Q: What does ωB97X-D3(BJ) give for the oxidative addition reaction Mo(CH2CHCHCH2)2 + SiH2Cl2 → Mo(CH2CHCHCH2)2(SiH2Cl)Cl in the gas phase?
A: The entropy of reaction at 298 K and 1 bar is -206.0 J/(mol K) and the ZPE contribution to the enthalpy of reaction is 13.5 kJ mol⁻¹.

Q: What does ωB97X-D3(BJ) give for the protonolysis reaction SiHI2N(CH3)2(g) + HI(g) → SiI3N(CH3)2(g) + H2(g)?
A: The entropy of reaction at 298 K and 1 bar is -36.9 J/(mol K) and the ZPE contribution to the enthalpy of reaction is -7.8 kJ mol⁻¹.

Task: estimate the ωB97X-D3(BJ) result for the gas-phase silylation reaction CrO2Cl2 + SiH2Cl2 → CrO2(SiHCl2)Cl + HCl (remark: a species has a lower, rearranged form).
Answer: entropy of reaction at 298 K and 1 bar -7.0 J/(mol K) and ZPE contribution to the enthalpy of reaction -7.0 kJ mol⁻¹